DFT results

[rev-vdW-DF2] atomic O on the stepped Rh(211) surface, 1.4 O/nm², most stable site (remark: this method missed its lab check on pure metals): adsorption energy of O relative to H2O(g) − H2(g) (negative = exothermic) = -0.05 eV
[rev-vdW-DF2//r²SCAN+rVV10] (001)-oriented GaAs with a clean c(4×4)α surface, reaction GaCl(g) → GaCl* (adsorption of a growth species), 1.28 nm² supercell (remark: not checked against measurements; a bond of the slab itself opens): reaction energy for adsorption (negative if exothermic) = -1.07 eV
[rev-vdW-DF2] surface-bound atomic sulfur on platinum (111), 2.1 S/nm², most stable site (remark: this method missed its lab check on pure metals): adsorption energy of S relative to H2S(g) − H2(g) (negative = exothermic) = -2.08 eV
[RPBE-D3(0) on r²SCAN+rVV10 geometries] one H2 molecule on free-standing graphene with a 16-atom hole (four rings, fused as in pyrene) whose 10 rim atoms are replaced by O (remark: r2SCAN+rVV10 missed its lab check on the few such cases measured): physisorption energy E_phys (negative if exothermic) = -0.058 eV